With r²SCAN+rVV10, we obtain for interstitial Ag in Li8Cd4InSn2SbTe16 (space group P-4) (remark: may include the filling of a band) a binding energy of an extra silver atom to the host lattice of -0.24 eV.
With r²SCAN+rVV10, we obtain for silver at an interstitial site (Ag<sub>i</sub>) in orthorhombic K<sub>3</sub>Se<sub>4</sub>V (space group P2<sub>1</sub>2<sub>1</sub>2<sub>1</sub>, No. 19) a binding energy of an extra silver atom to the host lattice of 0.00 eV, an effective volume of one added silver atom of 9.0 Å³ and a total magnetic moment of the cell with one extra Ag atom relative to the pristine cell of 1 μB.
With DFT (r2SCAN), we obtain for interstitial Ag in alpha-quartz GeO2 (space group P3121) (remark: may include the filling of a band) a binding energy of an extra silver atom to the host lattice of -3.11 eV.
With r²SCAN+rVV10, we obtain for interstitial Ag in Na3VSe4 (space group I-42d) (remark: may include the filling of a band) a binding energy of an extra silver atom to the host lattice of -0.59 eV.
Calculations on interstitial Ag in HgCd2Se2S (space group Cmc21) with r²SCAN+rVV10 (remark: may include the filling of a band) yield a binding energy of an extra silver atom to the host lattice of -1.46 eV.
With DFT (r2SCAN), we obtain for silver at an interstitial site (Ag<sub>i</sub>) in hexagonal C<sub>3</sub>In<sub>2</sub>N<sub>6</sub> (space group P6<sub>3</sub>/mcm, No. 193) (remark: may include the filling of a band) a binding energy of an extra silver atom to the host lattice of -0.29 eV.
With DFT (r2SCAN), we obtain for silver at an interstitial site (Ag<sub>i</sub>) in orthorhombic CdCs<sub>4</sub>Hg<sub>8</sub>PbS<sub>16</sub>Tl<sub>2</sub> (space group F222, No. 22) a binding energy of an extra silver atom to the host lattice of -0.18 eV, an effective volume of one added silver atom of 28.6 Å³ and a total magnetic moment of the cell with one extra Ag atom relative to the pristine cell of 1 μB.
Calculations on interstitial Ag in Tl2Mg5Te8 (space group I-4m2) with r²SCAN+rVV10 (remark: may include the filling of a band) yield a binding energy of an extra silver atom to the host lattice of 0.22 eV.